DFT results

An ordered monolayer of the carboxylic acid C5H10O2 (R-COOH → RCOO* + ½ H2, R = butyl) on (101̄0) face of bare ruthenium was studied in r2SCAN+rVV10 on rev-vdW-DF2 geometries (remark: this kind of calculation missed its lab check), where its surface coverage giving the lowest energy per molecule, out of 3.49 and 4.36 equals 4.36 molecules/nm².